Calculated properties

With PBEsol+DMFT, we obtain for a neutral Zr vacancy in ZrTiZn4 (F-43m) (24-atom cell) a largest lasting moment of a d shell in the paramagnet of 0.931 μB and a largest instantaneous moment of a d shell of 1.913 μB. Calculations on the (10-11) surface of ZrFe6Ge6 (P6/mmm) (3.8 Å film) with PBEsol+DMFT (remark: not the ground state) yield a largest lasting moment of a d shell in the paramagnet of 1.810 μB, a largest instantaneous moment of a d shell of 2.352 μB and a mass enhancement of the quasiparticles of 2.938. With PBEsol+DMFT, we obtain for CoNi (C2/m) a largest lasting moment of a d shell in the paramagnet of 0.899 μB, a largest instantaneous moment of a d shell of 1.639 μB and a mass enhancement of the quasiparticles of 2.249. With PBEsol+DMFT, we obtain for the Co_Cr defect in SnRh2Cr (P4/mmm, No. 123) (substituted fraction x = 1/8) a largest lasting moment of a d shell in the paramagnet of 3.896 μB and a largest instantaneous moment of a d shell of 4.058 μB. Calculations on TiCsSe2 (C2/c, No. 15) with PBEsol+DMFT yield a largest lasting moment of a d shell in the paramagnet of 0.719 μB and a largest instantaneous moment of a d shell of 1.578 μB. Calculations on Mn substituting for Cu in Cu (Fm-3m) (3.7% Mn) with PBEsol+DMFT yield a largest lasting moment of a d shell in the paramagnet of 3.400 μB and a largest instantaneous moment of a d shell of 3.534 μB. Calculations on Be substituting for Mn in MnB (Cmcm) (1 in 12) with PBEsol+DMFT yield a largest lasting moment of a d shell in the paramagnet of 1.457 μB and a largest instantaneous moment of a d shell of 2.309 μB. Calculations on the (010) Ru2Ag3LiO6 surface (C2/m, No. 12) (8.9 Å slab) with PBEsol+DMFT yield a largest lasting moment of a d shell in the paramagnet of 0.706 μB and a largest instantaneous moment of a d shell of 1.578 μB. Calculations on FeGe2 (I4/mcm) with PBEsol+DMFT yield a largest lasting moment of a d shell in the paramagnet of 0.922 μB and a largest instantaneous moment of a d shell of 1.893 μB. With PBEsol+DMFT, we obtain for Fe2TlS3 (Cmcm) a largest lasting moment of a d shell in the paramagnet of 0.469 μB and a largest instantaneous moment of a d shell of 1.887 μB. With PBEsol+DMFT, we obtain for the Ni_Ti defect in Co7Ti4Ge6 (Im-3m, No. 229) (25% Ni doping) a largest lasting moment of a d shell in the paramagnet of 0.136 μB and a largest instantaneous moment of a d shell of 1.601 μB. With PBEsol+DMFT, we obtain for the neutral Cu_i defect in FeSc2S4 (I41/amd, No. 141) (supercell size: 28 atoms) a largest lasting moment of a d shell in the paramagnet of 3.373 μB and a largest instantaneous moment of a d shell of 3.447 μB. Calculations on Hf2Co3NiSi4 (P-4m2) with PBEsol+DMFT yield a largest lasting moment of a d shell in the paramagnet of 0.327 μB and a largest instantaneous moment of a d shell of 1.361 μB. With PBEsol+DMFT, we obtain for Ni9Mn2Sb (P4/mmm, No. 123) a largest lasting moment of a d shell in the paramagnet of 3.406 μB and a largest instantaneous moment of a d shell of 3.595 μB. With PBEsol+DMFT, we obtain for the (100) MoKPO5Cl surface (P4/nmm, No. 129) (12.9 Å slab) a largest lasting moment of a d shell in the paramagnet of 0.945 μB and a largest instantaneous moment of a d shell of 1.699 μB. With PBEsol+DMFT, we obtain for Ni7Pt4Fe5 (Pmmm, No. 47) a largest lasting moment of a d shell in the paramagnet of 2.716 μB and a largest instantaneous moment of a d shell of 2.893 μB. With PBEsol+DMFT, we obtain for Mg substituting for Co in CsCl-type CoSi (Pm-3m) (1 in 16) a largest lasting moment of a d shell in the paramagnet of 0.264 μB and a largest instantaneous moment of a d shell of 1.319 μB. With PBEsol+DMFT, we obtain for NiCaSb2 (P4/nmm, No. 129) a largest lasting moment of a d shell in the paramagnet of 0.074 μB, a largest instantaneous moment of a d shell of 0.951 μB and a mass enhancement of the quasiparticles of 1.199. With PBEsol+DMFT, we obtain for 2H-NbS2 (P63/mmc, No. 194) a largest lasting moment of a d shell in the paramagnet of 0.253 μB and a largest instantaneous moment of a d shell of 1.691 μB. Calculations on a neutral Al vacancy (12-fold site) in TiIrAl5 (P4/mmm) (28-atom cell) with PBEsol+DMFT yield a largest lasting moment of a d shell in the paramagnet of 0.203 μB and a largest instantaneous moment of a d shell of 1.671 μB. Calculations on the Ta_V defect in VNbS5 (P21/m, No. 11) (substituted fraction x = 1/4) with PBEsol+DMFT yield a largest lasting moment of a d shell in the paramagnet of 1.592 μB and a largest instantaneous moment of a d shell of 2.237 μB. With PBEsol+DMFT, we obtain for Pt substituting for Co (site 2 of 2) in FeCo2NiSe6 (R3) (1 in 6) a largest lasting moment of a d shell in the paramagnet of 0.701 μB and a largest instantaneous moment of a d shell of 1.830 μB. Calculations on the Pt_V defect in kagome-staircase V2Ni3O8 (substituted fraction x = 1/4) with PBEsol+DMFT yield a largest lasting moment of a d shell in the paramagnet of 1.787 μB and a largest instantaneous moment of a d shell of 1.856 μB. With PBEsol+DMFT, we obtain for the Sn_Al defect in AlCo2Ta (Fm-3m, No. 225) (substituted fraction x = 1/8) a largest lasting moment of a d shell in the paramagnet of 0.491 μB and a largest instantaneous moment of a d shell of 1.457 μB.